Simulation summary

| Crystal | Space group | System | Method | Result | experiment |
|---|---|---|---|---|---|
| Na2ScCrSe4 | P2/m | spins up-up-down | DFT (PBEsol) | highest spin magnetic moment among all atomic sites 2.905 μB; energy relative to the ferromagnetically initialized state 8.722 meV per Cr atom | - |
| beta-MoSi2 | P6222 | -1.5% uniaxial strain along [11-20] | HSE06 hybrid DFT | lattice parameter c 6.579 Å; mass per unit volume 6.458 g/cm³; average nearest-neighbor distance 2.546 Å; minimum distance from Si to its nearest neighbors 2.540 Å; longest Si bond length in the first coordination shell 2.667 Å; strain averaged over the two transverse directions 0.283 % | unstrained MoSi2 (CrSi2 type, hexagonal, P6222): a = 4.596, c = 6.55 Å (300 K); unstrained MoSi2 (β, CrSi2 type, P6222): density = 6.32 g/cm³ |